{"compound": "gas-phase abstraction pathway from WO2Cl2 + SiCl3 to WO2Cl + SiCl4", "method": "ωB97X-D3(BJ)", "Hirshfeld atomic charge of tungsten in product 1 [e]": 0.77, "length of the newly formed Si–Cl bond in the second product [Å]": 2.02, "second-product Mayer bond order for the newly created Si–Cl bond": 1.25, "Hirshfeld charge of the silicon atom in the second product [e]": 0.34}